DFT results

Formula  Space group  Case  Functional  Remark  Result
NaCd2InS4  #8  at the lattice parameters of AgCd2InS4  r2SCAN  -  onset of strong absorption (10 per μm) 3.307 eV; reflectance at 589 nm 17.66 %; refractive index at 589 nm 2.431; extinction coefficient at 589 nm 0.196; refractive index at 193 nm 2.315; extinction coefficient at 193 nm 1.368
Co5Al  #123  -  PBEsol  -  bulk modulus 213 GPa
L12 PdCu3  Pm-3m  -1.5% uniaxial strain along [110]  WC  doubtful: the k-mesh, or the interpolation on it, may be too coarse  density of states within about 0.2 eV of the Fermi level 0.363 states/eV per atom; mean Fermi velocity 7.061 10⁵ m/s
CaMoF6  #225  -  OFR2  -  density of states within about 0.2 eV of the Fermi level 0.925 states/eV per atom; spin polarisation near the Fermi level 100 %; largest spin moment on one atom 1.704 μB
HP1-SiS2  P21/c  -  r2SCAN+rVV10  -  mean electron effective mass 0.65 m_e
TaRuSi  Pnma  -  PET-OMat-S (machine-learned potential)  without LO-TO splitting  highest zone-center phonon frequency 407 cm-1
TaMo15  #221  (001) in-plane biaxial strain of +1.5%, no out-of-plane cell relaxation  PBEsol  -  density of states within about 0.4 eV of the Fermi level 0.622 states/eV per atom; mean in-plane stress, positive in tension 9.226 GPa
NaClF  #139  -  AM05  -  calculated smallest direct gap 2.159 eV
Li4SnS4  #121  -  LDA  -  formation energy -1.04 eV/atom
HfPdMn  #107  -  PET-OMat-S (machine-learned potential)  -  bulk modulus 113 GPa
In2PbMgCl6  #148  -  HSE06  -  calculated smallest direct gap 3.623 eV
Ga4Al3Sb4As3  R3m  -  r2SCAN  -  volume 26.3 Å³/atom
Pd4In3  #139  -  PBEsol  -  formation energy -0.40 eV/atom
FePt2Mn  #47  -  vdW-DF-cx  not the ground state  density of states within about 0.2 eV of the Fermi level 0.919 states/eV per atom; mean Fermi velocity 3.358 10⁵ m/s; spin polarisation near the Fermi level -30.85 %; largest spin moment on one atom 3.652 μB
Cu2CrSiSe4  #31  -  PET-OMat-S (machine-learned potential)  -  volume 22.0 Å³/atom
SrAuBi  R3m  -  PET-MAD-S 1.6 (machine-learned potential)  -  energy relative to the P-6m2 structure 12.27 meV/atom
Ti3V2Mn3  #71  -  r2SCAN  -  density of states within about 0.2 eV of the Fermi level 0.830 states/eV per atom
RbNiO6I  #149  under an applied pressure of 4.5 GPa  HSE06  -  onset of strong absorption (10 per μm) 3.416 eV; reflectance at 589 nm 12.95 %; refractive index at 589 nm 2.124; extinction coefficient at 589 nm 0.000; refractive index at 193 nm 1.764; extinction coefficient at 193 nm 1.078
KRuF2Cl2  #123  -  PBEsol  -  density of states within about 0.2 eV of the Fermi level 0.541 states/eV per atom; spin polarisation near the Fermi level -66.61 %; largest spin moment on one atom 0.656 μB
Ba2UCdO6  #225  -  PBEsol+U  doubtful  hole mass (harmonic mean over directions) 1.157 m_e
Sr2RuBiO6  #225  -  r2SCAN  -  net magnetic moment 0.30 μB/atom
CdH12TeO9  #146  under an applied pressure of 3 GPa  r2SCAN  doubtful  hole mass (harmonic mean over directions) 3.958 m_e
Sn2MnSe3S3  #8  (001) in-plane biaxial strain of +1.5%, no out-of-plane cell relaxation  HSE06  -  calculated band gap 0.29 eV
Ti4Mn3Pd  #123  -  r2SCAN  doubtful  density of states within about 0.2 eV of the Fermi level 0.707 states/eV per atom; spin polarisation near the Fermi level -54.29 %; largest spin moment on one atom 2.455 μB
Cu2OCl2  #70  -  PBEsol  -  calculated band gap 0.00 eV
Ag5Al4  #2  -1.5% uniaxial deformation along [001]  AM05  -  density of states within about 0.2 eV of the Fermi level 0.203 states/eV per atom
Ir2NiCuAl6  #38  under an applied pressure of 5 GPa  PET-OMat-S (machine-learned potential)  -  volume 13.4 Å³/atom
CaGeAs2O8  #12  -  revTPSS  doubtful  hole mass (harmonic mean over directions) 1.903 m_e
CrAsSe4  C2/m  spins up-up-down  MVS  -  calculated band gap 0.00 eV
Zn2In2GaGe  P-1  P-1 order with 67% unlike pairs  HSE06  -  calculated band gap 0.00 eV
LaCu2Si  #63  -  PBEsol  -  formation energy -0.38 eV/atom
Co6SnO8  I4/mmm  -  PBE+U  -  lattice constant a 6.651 Å; lattice constant c 9.357 Å